Formula, Symmetry, Case, Functional, Remark, Result
proton bound to O at the 180° domain wall on (11-20) in R3c LiNbO3, -, "on the Y wall with the defect in charge state +1 at (0.875, 0.25, 0.625) of the paraelectric parent's rhombohedral cell, one defect every 82 Å² of wall", r²SCAN+rVV10, -, min. H bond length (most stable DW site) 0.99 Å; Bader atomic charge of H in the minimum-energy configuration at the domain wall 0.60 e; shortest bond length of H in the energetically favoured domain 0.98 Å; Bader charge on H in the energetically favoured domain 0.60 e
reaction Ru(Me-amd)2* → Ru(CH3NC(CH3)NCH2)(Me-amd)* + H* on Ru(10-11), -, "Me-amd: N,N'-dimethylacetamidinate", RPBE//rev-vdW-DF2, this method puts whole depositions too far uphill, ΔE of reaction with adsorbates at infinite separation -0.21 eV
gas-phase dissociative electron attachment e⁻ + Mo(NtBu)2Cl2 → Mo(NtBu)2Cl + Cl⁻, -, -, ωB97M-V//ωB97X-D3(BJ), not checked against measurements, thermodynamic energy threshold E_thr at 0 K 0.53 eV
cubic Ge, Fd-3m, "sheared along [11-2] on the (111) plane with hydrostatic pressure held at 4 GPa, remaining stresses relaxed, stress and strain referenced to the hydrostatically compressed crystal", DFT (PBEsol), not checked against measurements, theoretical shear strength at the first true-stress peak 4.47 GPa; engineering shear strain γ_m corresponding to the stress maximum 21 %